1. Mg3YCu3 [P63/m]: DFT (r2SCAN) density of states within about 0.4 eV of the Fermi energy 0.435 states/eV per atom
2. tetragonal LaAu4Ag2 [No. 139]: vdW-DF density of states within about 0.4 eV of the Fermi energy 0.472 states/eV per atom
3. orthorhombic Y3CuO [No. 63], (100) facet, 3.6 Å film: r²SCAN+D3(BJ)-ATM density of states within about 0.4 eV of the Fermi energy 0.749 states/eV per atom
4. trigonal Zr6CoAs2 [No. 157], neutral As vacancy (V_As), 27-atom cell: r²SCAN+rVV10 density of states within about 0.4 eV of the Fermi energy 0.907 states/eV per atom
5. tetragonal TaWMo2 [No. 123], neutral W vacancy (V_W), 32-atom cell: DFT-PBEsol density of states within about 0.4 eV of the Fermi energy 0.657 states/eV per atom
6. hexagonal Hf2Mo3Si [No. 194], neutral antisite Si on the Hf sublattice (Si_Hf), 36-atom cell: DFT-PBEsol density of states within about 0.4 eV of the Fermi energy 0.679 states/eV per atom
7. monoclinic K2IrO4 [No. 12], neutral O vacancy (V_O) (next to 1 Ir), 28-atom cell: r²SCAN+D3(BJ)-ATM density of states within about 0.4 eV of the Fermi energy 0.310 states/eV per atom, near-E_F spin polarization 91.71 %, net spin magnetic moment per cell 6 μB
8. hexagonal Ta3Nb5N8 [No. 187], substitutional Mo impurity at the Ta site (Mo_Ta) (site 1 of 2), 11.1% Mo: DFT-PBEsol density of states within about 0.4 eV of the Fermi energy 0.193 states/eV per atom